Calculated properties

Compound & Case & Functional & Remark & d_min(O_molecule–Cu_surface) [Å] & d(Mo_mol···O_inh), shortest [Å] & z-position of the precursor Mo relative to the top heavy atom of the undisturbed layer [Å] & Q_Bader(adsorbate) [e] \\
\hline
Cu (111), bare & MoO2Cl2 adsorbed on a full inhibitor layer of acetic acid (bound by AcOH → C2H3O2* + ½ H2; 6.7 per nm²), less one molecule per cell,, surface cell area 1.48 nm² & r²SCAN+rVV10 & a small barrier may precede the bound state; the inhibitors move aside, over an unknown barrier & 1.93 & 2.06 & -0.9 & -0.71 \\